First-principles data

1. BiMgPSr2 [Cmc21], conduction electrons: HSE06 with spin–orbit coupling thermopower S with 1e+18 carriers/cm³ at 300 K -387 μV K⁻¹, thermopower S with 1e+19 carriers/cm³ at 300 K -197 μV K⁻¹, thermopower S with 1e+20 carriers/cm³ at 300 K -61 μV K⁻¹
2. NbO6ScSn [P42nm], p-type carriers: r2SCAN with spin–orbit coupling thermopower S with 1e+18 carriers/cm³ at 300 K 573 μV K⁻¹, thermopower S with 1e+19 carriers/cm³ at 300 K 375 μV K⁻¹, thermopower S with 1e+20 carriers/cm³ at 300 K 188 μV K⁻¹, thermopower S with 1e+21 carriers/cm³ at 300 K 52 μV K⁻¹
3. Ba2SeS [R-3m], electrons: r2SCAN with spin–orbit coupling thermopower S with 1e+18 carriers/cm³ at 300 K -500 μV K⁻¹, thermopower S with 1e+19 carriers/cm³ at 300 K -305 μV K⁻¹, thermopower S with 1e+20 carriers/cm³ at 300 K -128 μV K⁻¹, thermopower S with 1e+21 carriers/cm³ at 300 K -32 μV K⁻¹
4. As3GeSi2 [C2/m], p-type carriers: r2SCAN with spin–orbit coupling (remark: The undoped crystal's own electrons and holes change the coefficient by 10 μV/K or more up to 10¹⁸ per cm³ at 900 K, and the second set's often at heavier doping and lower temperature too. Those values hang on the gap, and on giving electrons and holes the same relaxation time. r2SCAN usually makes a gap too narrow. HSE06 gives these bands a gap of 1.24 eV) thermopower S with 1e+18 carriers/cm³ at 300 K 530 μV K⁻¹, thermopower S with 1e+19 carriers/cm³ at 300 K 333 μV K⁻¹, thermopower S with 1e+20 carriers/cm³ at 300 K 140 μV K⁻¹, thermopower S with 1e+21 carriers/cm³ at 300 K 17 μV K⁻¹
5. Ba3CaBi2O9 [P-3m1], electrons: r2SCAN with spin–orbit coupling (remark: The undoped crystal's own electrons and holes change the coefficient by 10 μV/K or more up to 10¹⁸ per cm³ at 600 K and up to 10¹⁹ at 900 K, and the second set's often at heavier doping and lower temperature too. Those values hang on the gap, and on giving electrons and holes the same relaxation time. r2SCAN usually makes a gap too narrow. HSE06 gives these bands a gap of 1.38 eV) thermopower S with 1e+18 carriers/cm³ at 300 K -311 μV K⁻¹, thermopower S with 1e+19 carriers/cm³ at 300 K -135 μV K⁻¹, thermopower S with 1e+20 carriers/cm³ at 300 K -38 μV K⁻¹
6. GaO4Ta [Cmmm], p-type carriers: r2SCAN with spin–orbit coupling thermopower S with 1e+18 carriers/cm³ at 300 K 568 μV K⁻¹, thermopower S with 1e+19 carriers/cm³ at 300 K 371 μV K⁻¹, thermopower S with 1e+20 carriers/cm³ at 300 K 184 μV K⁻¹, thermopower S with 1e+21 carriers/cm³ at 300 K 57 μV K⁻¹
7. F12Sb2Zn [P-1], conduction electrons: HSE06 with spin–orbit coupling thermopower S with 1e+18 carriers/cm³ at 300 K -442 μV K⁻¹, thermopower S with 1e+19 carriers/cm³ at 300 K -248 μV K⁻¹, thermopower S with 1e+20 carriers/cm³ at 300 K -89 μV K⁻¹, thermopower S with 1e+21 carriers/cm³ at 300 K -19 μV K⁻¹
8. Be2GeO7Y2 [P-421m], p-type carriers: r2SCAN with spin–orbit coupling (remark: The holes are so heavy that they may hop rather than move in bands, which the calculation assumes) thermopower S with 1e+18 carriers/cm³ at 300 K 787 μV K⁻¹, thermopower S with 1e+19 carriers/cm³ at 300 K 589 μV K⁻¹, thermopower S with 1e+20 carriers/cm³ at 300 K 392 μV K⁻¹, thermopower S with 1e+21 carriers/cm³ at 300 K 202 μV K⁻¹
9. DyRh3C [Pm-3m], electrons: r2SCAN with spin–orbit coupling (remark: The undoped crystal's own electrons and holes change the coefficient by 10 μV/K or more up to 10²¹ per cm³ at 300 K, up to 10²¹ at 600 K and up to 10²¹ at 900 K, and the second set's often at heavier doping and lower temperature too. Those values hang on the overlap, and on giving electrons and holes the same relaxation time. r2SCAN can close a real gap. In the DFT code and without spin-orbit coupling, HSE06 gives these bands no gap) thermopower S with 1e+18 carriers/cm³ at 300 K -10 μV K⁻¹, thermopower S with 1e+19 carriers/cm³ at 300 K -10 μV K⁻¹, thermopower S with 1e+20 carriers/cm³ at 300 K -10 μV K⁻¹, thermopower S with 1e+21 carriers/cm³ at 300 K -11 μV K⁻¹
10. Ca5SnTe6 [C2/m], p-type carriers: HSE06 with spin–orbit coupling thermopower S with 1e+18 carriers/cm³ at 300 K 608 μV K⁻¹, thermopower S with 1e+19 carriers/cm³ at 300 K 411 μV K⁻¹, thermopower S with 1e+20 carriers/cm³ at 300 K 226 μV K⁻¹, thermopower S with 1e+21 carriers/cm³ at 300 K 83 μV K⁻¹
11. tetragonal double perovskite O6Sr2WZn, conduction electrons: HSE06 with spin–orbit coupling thermopower S with 1e+18 carriers/cm³ at 300 K -689 μV K⁻¹, thermopower S with 1e+19 carriers/cm³ at 300 K -491 μV K⁻¹, thermopower S with 1e+20 carriers/cm³ at 300 K -296 μV K⁻¹, thermopower S with 1e+21 carriers/cm³ at 300 K -130 μV K⁻¹
12. Na4MgSi2Se6 [C2], holes: HSE06 with spin–orbit coupling thermopower S with 1e+18 carriers/cm³ at 300 K 645 μV K⁻¹, thermopower S with 1e+19 carriers/cm³ at 300 K 447 μV K⁻¹, thermopower S with 1e+20 carriers/cm³ at 300 K 256 μV K⁻¹, thermopower S with 1e+21 carriers/cm³ at 300 K 97 μV K⁻¹